Computed values

r²SCAN run on α-Al2O3, Ge on the Al site complexed with C on the O site, charge -1, C1 symmetry, local vibrational mode: the highest of 2 (remark: its lab check passed, but had no case like this) finished: harmonic isotope shift ν(¹³C) − ν(¹²C) for substitution of the defect C atom = -37.1 cm-1
r²SCAN run on 4H-SiC, Ti on the Si site complexed with a C-on-Si antisite defect, 4H polytype, charge 0, C1 symmetry, local vibrational mode: the 3rd highest of 5 found about its light atoms, in a phonon gap (remark: its lab check passed, but had no case like this; the defect has a further local mode, which wasn't calculated) finished: harmonic isotope shift ν(¹³C) − ν(¹²C) for substitution of the defect C atom = -3.8 cm-1, harmonic isotope shift ν(¹³C) − ν(¹²C) for one C neighbor 1.69 Å from the defect's C = -5.6 cm-1
r²SCAN run on c-In2O3, O self-interstitial complexed with the O self-interstitial, charge 0, C1 symmetry, local vibrational mode: the 2nd highest of 2, mainly a stretch of O-O (remark: its lab check passed, but had no case like this) finished: ¹⁶O → ¹⁸O isotope shift of the harmonic frequency (both defect O atoms substituted) = -25.2 cm-1, change in harmonic vibrational wavenumber when one ¹⁶O located 1.49 Å from the defect's oxygen is replaced by ¹⁸O = -25.9 cm-1
r²SCAN run on GaN, O interstitial defect, charge 0, Cs symmetry, local vibrational mode: the 3rd highest of 3, in a phonon gap (remark: its lab check passed, but had no case like this) finished: Δω_harm (¹⁶O → ¹⁸O at the defect O) = -7.5 cm-1, change in harmonic vibrational frequency upon ¹⁵N labeling of one ¹⁴N located 1.46 Å from the O of the defect = -5.8 cm-1
r²SCAN run on ZnO, O self-interstitial, charge +1, C1 symmetry, local vibrational mode: the only one, mainly a stretch of O-O (remark: its lab check passed, but had no case like this; a nearby empty level may soften the modes too much) finished: Δω_harm (¹⁶O → ¹⁸O at the defect O) = -28.1 cm-1, change in harmonic vibrational wavenumber when one ¹⁶O located 1.36 Å from the defect's oxygen is replaced by ¹⁸O = -27.9 cm-1
r²SCAN run on alpha-quartz SiO2, N on the O site complexed with C on the O site, charge +1, C1 symmetry, local vibrational mode: the 2nd highest of 2, in a phonon gap (remark: its lab check passed, but had no case like this; may lie within the host's longitudinal optical band) finished: harmonic wavenumber shift Δν for ¹⁵N-for-¹⁴N substitution at the defect's nitrogen atom = -7.3 cm-1, ²⁸Si→³⁰Si isotope shift of the harmonic frequency for one Si atom 1.94 Å from the defect's C = -1.5 cm-1
r²SCAN run on CdTe, H interstitial defect, charge +1, C3v symmetry, local vibrational mode: the highest of 2, mainly a stretch of Te-H finished: H→D isotope shift of the defect's harmonic vibrational frequency = -582.2 cm-1, ν(H)/ν(D) (harmonic, H → D at the defect) = 1.408
r²SCAN run on InGaZnO4 (P2/m, monoclinic), O self-interstitial complexed with Si on the Ga site, Ga and Zn ordered in rows, charge -1, C1 symmetry, local vibrational mode: the 4th highest of 4, mainly a stretch of O-Si (remark: its lab check passed, but had no case like this) finished: harmonic vibrational frequency shift on substituting ³⁰Si for the defect's ²⁸Si = -4.4 cm-1, Δω_harm (¹⁶O → ¹⁸O at an O site 1.72 Å from the defect Si) = -21.7 cm-1
r²SCAN run on diamond cubic Si (Fd-3m), Al on Si's site next to interstitial C, charge -1, Cs symmetry, local vibrational mode: the highest of 3 finished: harmonic isotope shift ν(¹³C) − ν(¹²C) for substitution of the defect C atom = -35.9 cm-1
r²SCAN run on monoclinic HfO2 (P21/c), interstitial N, charge +3, C1 symmetry, local vibrational mode: the highest of 3, mainly a stretch of O-N (remark: its lab check passed, but had no case like this) finished: harmonic wavenumber shift Δν for ¹⁵N-for-¹⁴N substitution at the defect's nitrogen atom = -24.6 cm-1, Δω_harm (¹⁶O → ¹⁸O at an O site 1.26 Å from the defect N) = -26.0 cm-1
r²SCAN run on ordered Hf0.5Zr0.5O2 (Pc, monoclinic), H interstitial defect complexed with Y on the Hf site, polar orthorhombic phase, Hf and Zr in alternate (001) planes, charge -2, C1 symmetry, local vibrational mode: the 2nd highest of 3 finished: H→D isotope shift of the defect's harmonic vibrational frequency = -321.2 cm-1, ν(H)/ν(D) (harmonic, H → D at the defect) = 1.366
r²SCAN run on beta-Si3N4 (P63/m, hexagonal), Ti on the Si site complexed with C on the Si site, charge -2, C1 symmetry, local vibrational mode: the highest of 2 found about its light atoms, mainly a stretch of N-C (remark: the ground state's spin is unsure; the defect has a further local mode, which wasn't calculated; further local modes may be missing) finished: harmonic isotope shift ν(¹³C) − ν(¹²C) for substitution of the defect C atom = -11.2 cm-1, change in harmonic vibrational frequency upon ¹⁵N labeling of one ¹⁴N located 1.41 Å from the C of the defect = -24.1 cm-1
r²SCAN run on hexagonal La2O3 (P-3m1), Ge on La's site next to N on O's site, charge +2, at a 4-fold site of O, C1 symmetry, local vibrational mode: the highest of 3 found about its light atoms, an asymmetric O-N-Ge stretch (remark: its lab check passed, but had no case like this; further local modes may be missing) finished: harmonic wavenumber shift Δν for ¹⁵N-for-¹⁴N substitution at the defect's nitrogen atom = -16.9 cm-1, Δω_harm (¹⁶O → ¹⁸O at an O site 1.51 Å from the defect N) = -13.5 cm-1
r²SCAN run on sinoite (Si2N2O), H interstitial defect complexed with P on the Si site, charge -2, C1 symmetry, local vibrational mode: the highest of 2, mainly a stretch of N-H (remark: may depend on the cell's size and k-points; rough, as the stretch pulls hard on its neighbours) finished: H→D isotope shift of the defect's harmonic vibrational frequency = -665.2 cm-1, ν(H)/ν(D) (harmonic, H → D at the defect) = 1.352, change in harmonic vibrational frequency upon ¹⁵N labeling of one ¹⁴N located 1.07 Å from the H of the defect = -7.0 cm-1
r²SCAN run on h-BN, H interstitial defect complexed with Mg on the B site, at the measured lattice, charge 0, Cs symmetry, local vibrational mode: the only one, mainly a stretch of N-H finished: H→D isotope shift of the defect's harmonic vibrational frequency = -899.8 cm-1, ν(H)/ν(D) (harmonic, H → D at the defect) = 1.367, change in harmonic vibrational frequency upon ¹⁵N labeling of one ¹⁴N located 1.02 Å from the H of the defect = -7.4 cm-1
r²SCAN run on monoclinic ZrO2 (P21/c, monoclinic), Si on the Zr site complexed with C on the O site, charge +2, at a 3-fold site of O, C1 symmetry, local vibrational mode: the 2nd highest of 2 (remark: its lab check passed, but had no case like this) finished: harmonic isotope shift ν(¹³C) − ν(¹²C) for substitution of the defect C atom = -17.5 cm-1, harmonic vibrational frequency shift on substituting ³⁰Si for the defect's ²⁸Si = -1.4 cm-1, Δω_harm (¹⁶O → ¹⁸O at an O site 1.42 Å from the defect C) = -12.4 cm-1
r²SCAN run on AlN, H interstitial defect complexed with an Al-site vacancy, charge 0, Cs symmetry, local vibrational mode: the highest of 3, mainly a stretch of N-H (remark: the ground state's spin is unsure) finished: H→D isotope shift of the defect's harmonic vibrational frequency = -903.3 cm-1, ν(H)/ν(D) (harmonic, H → D at the defect) = 1.370, change in harmonic vibrational frequency upon ¹⁵N labeling of one ¹⁴N located 1.03 Å from the H of the defect = -7.0 cm-1
r²SCAN run on cubic CaF2, H interstitial defect complexed with O on the F site, charge 0, C3v symmetry, local vibrational mode: the 2nd highest of 2, a bend or wag of H across its bond to O, 2-fold degenerate finished: H→D isotope shift of the defect's harmonic vibrational frequency = -220.4 cm-1, ν(H)/ν(D) (harmonic, H → D at the defect) = 1.378
r²SCAN run on tungstenite (WS2) (P63/mmc, hexagonal), H interstitial defect, 2H polytype, at the measured lattice, charge -1, Cs symmetry, local vibrational mode: the 2nd highest of 4, a bend or wag of H across its bond to S finished: H→D isotope shift of the defect's harmonic vibrational frequency = -227.0 cm-1, ν(H)/ν(D) (harmonic, H → D at the defect) = 1.391, harmonic isotope shift for ³²S → ³⁴S at an S atom 1.48 Å from the defect's H = -0.6 cm-1